DFT results

* sulfur (space group P2_1/c), -1% biaxial strain parallel to (010): r2SCAN+D3(BJ) (remark: doubtful) hole mass (harmonic mean over directions) 1.665 m_e
* BiGaNb2Rh2 (space group I-42d): PBEsol hole mass (harmonic mean over directions) 0.435 m_e, shear modulus (Hill average) 62.01 GPa, Young's modulus (Hill average) 165.4 GPa, elastic constant C11 239.0 GPa, elastic constant C12 130.2 GPa